Dy<sub>2</sub>Cr<sub>2</sub>Fe<sub>12</sub>Al<sub>3</sub> (No. 166) by r²SCAN (remark: 4f moments left out) → magnetic moment 1.40 μB per atom
Nb<sub>3</sub>S<sub>2</sub> (No. 62) by r2SCAN+rVV10 → magnetic moment 0.00 μB per atom
Ni<sub>4</sub>SiB (No. 11) by r²SCAN → magnetic moment 0.00 μB per atom
Ni2In-type MnNiSi by r²SCAN → magnetic moment 0.00 μB per atom; vs experiment: MnNiSi (orthorhombic Co2P type, Pnma): saturation moment per atom = 0.837 μB (powder, Faraday method)